Simulation summary

r²SCAN gives SrCaF4 (space group P4/mmm) (-1% biaxial strain in the (001) plane) a calculated energy gap of 7.7 eV.
AM05 gives orthorhombic FeHf2Ir3 (space group Cmmm, No. 65) a calculated energy gap of 0.0 eV.
HSE06 gives Sr2YBiO2Te3 (space group Cm) (-1.2% biaxial strain in the (001) plane) a calculated energy gap of 2.4 eV.
LDA predicts that cubic Mn3Sn (space group Pm-3n, No. 223) (remark: not the ground state) has a calculated energy gap of 0.0 eV. Experiment gives Mn3Sn (P63/mmc) a band gap of 0 eV (a metal, no gap).
r²SCAN gives orthorhombic MnSn6 (space group Cmcm, No. 63) (at a pressure of 4 GPa) a calculated energy gap of 0.0 eV.
N12-SX gives half-Heusler CoGeV a calculated energy gap of 1.6 eV.
vdW-DF2 gives C16H2Br2F10N4 (space group P-1) (at 4 GPa) a calculated energy gap of 1.6 eV.
PBEsol+DMFT predicts that tetragonal CrCu2S4 (space group I-42m, No. 121) has a calculated energy gap of 0.5 eV.
HISS predicts that orthorhombic As2Sr3 (space group Immm, No. 71) has a calculated energy gap of 0.8 eV.
HSE06 gives rhombohedral O3W (space group R-3c, No. 167) a calculated energy gap of 2.1 eV. As measured, O3W (γ, monoclinic I) has a band gap of 2.6 eV (298 K).
HSE12+SOC predicts that tetragonal Ga2MnPdRh2Ti2 (space group P-4m2, No. 115) has a calculated energy gap of 0.0 eV.
HISS gives monoclinic C6H8N8S8 (space group C2/m, No. 12) (at a pressure of 3 GPa) a calculated energy gap of 0.0 eV.
PBEsol predicts that tetragonal Au4Ba2GaZn3 (space group P-4m2, No. 115) (ε_biax = +4.5% in the (001) plane, all other strains zero) has a calculated energy gap of 0.0 eV.
BLYP gives cubic InIr7 (space group Fm-3m, No. 225) a calculated energy gap of 0.0 eV.
HSE06 gives Mg2SiS4 (space group P-3m1) a calculated energy gap of 3.4 eV.
PBEsol predicts that orthorhombic CdGeK2SSe3 (space group Cmm2, No. 35) has a calculated energy gap of 1.7 eV.